Ba₃Ga₄Pb₂ in C2/m, #12 by DFT-PBEsol => formation energy per atom -0.49 eV per atom
TiFeNiGa in F4̄3m, #216 by mBEEF (remark: not the ground state) => mean density of states in a window of roughly ±0.2 eV centred on EF 0.380 states/eV per atom, average Fermi velocity 3.717 10⁵ m/s, spin polarisation near the Fermi level 70.02 %, largest single-site spin moment (m_max) 1.278 μ_B